{"compound": "InLiO", "space_group": "P4/mmm", "system": "under biaxial strain of -0.75% in the (001) plane", "method": "SevenNet-l3i5 (machine-learned potential)", "E(ε) − E(0) [meV/atom]": 0.916, "half-trace of the in-plane stress tensor (compression negative) [GPa]": -1.478}